DFT results

We ran HSE06 + transition-state theory with a kT/h prefactor on a regular O atom near the interface of nitrided SiO2 on the polar faces of 4H-SiC (1.5 Å into the amorphous SiO2 from interface 2, the C face, (000-1), of 4H-SiC against nitrided SiO2, total charge +1, reaction: H in a bond of the channel → H on the interface's O) (remark: one path at one site in one model; not checked against measurements) and found that its log10 of the ZPE-corrected forward rate constant in s⁻¹ at 125 °C is 8.0, its log10 of the ZPE-corrected forward rate constant in s⁻¹ at 400 °C is 10.2, its log10 k_r (s⁻¹, ZPE-corrected, T = 125 °C) is -6.1 and its log10 k_r (s⁻¹, ZPE-corrected, T = 400 °C) is 1.9.
We ran r2SCAN+rVV10 on a C atom (in CHO2; bonded to H and 2 O) of the adsorbed product of the step OH* + HCOOH → O2CH* + H2O on hydroxyl-terminated bixbyite In2O3(111) with 3.4 bridging OH groups per square nanometer (adsorbed at an areal density of 0.56/nm²) (remark: the product may have lower forms) and found that its interatomic distance between bonded C and H atoms is 1.10 Å, its shortest C–O bond length is 1.25 Å, its C-O bond length (max) is 1.26 Å and its z − z(top heavy atom of the adsorbate-free surface) is 1.2 Å.